Simulation summary

DFT-HSE06 predicts that NaAgSeTe2 [C2/c] (remark: doubtful) has an electron effective mass of 0.47 m₀.

PBEsol+DMFT predicts that Co9IrNi2 [P-62m] has a largest long-lived d-shell local moment in the paramagnetic state of 0.858 μB, a maximum equal-time d-shell moment of 1.656 μB and a m*/m_band of 2.075.

DFT-PBEsol predicts that As2Ca2SSr2 [I4/mmm] has a volume per atom of 29 A^3/atom.

PBEsol+D3(BJ) gives MgS3TeZn3 [P3m1] (remark: doubtful: the gap is so narrow that the bands may be crossed or inverted) a calculated lowest direct band-gap energy E_dir of 0.030 eV.

DFT-HSE06 gives Au3AgCu2 [P4/mmm] a N(E) within ~0.2 eV of EF of 0.236 states/eV per atom.

vdW-DF-cx predicts that HfPt2Se8Sn [P2/m] has a volume per atom of 23 A^3/atom.

MS0 predicts that N3WY [P2_1/m] has an E_form of -1.0 eV per atom.

MEAM (force field) gives V5Pd [Cmmm] (-2.25% uniaxial strain along [001]) (remark: doubtful: it relaxed to a cell whose proportions differ from the given one's by over 8%) a softest optical mode frequency at q = 0 (negative if unstable) of 139.2 cm-1.

DFT-r2SCAN gives Cd2P4SiSn [I-4] (+2.4% biaxial strain in the (110) plane, other dimensions held) a mean nearest-neighbour (NN) spacing of 2.401 Å, a d_min(Sn–first shell) of 2.551 Å and a longest Sn–neighbour distance in the first coordination sphere of 2.564 Å.

r2SCAN+D3(BJ) gives CClN [Pmmn] a softest optical mode frequency at q = 0 (negative if unstable) of 70.45 cm-1.

DFT-PBEsol gives AsCuNa2Te4 [I-42m] an E_form of -0.2 eV per atom.

optB88-vdW predicts that AuGeSeS2 [C2/m] has a N(E) within ~0.4 eV of EF of 0.479 states/eV per atom.